Calculated properties

Compound & Space group & Theory & Cell volume per atom [Å³/atom] \\
\hline
Sr$_3$Nb$_2$CS$_4$ & Cmcm, no. 63 & r²SCAN & 23.3 \\
Ta$_3$CoB$_4$ & I4$_1$/amd, no. 141 & r²SCAN & 10.3 \\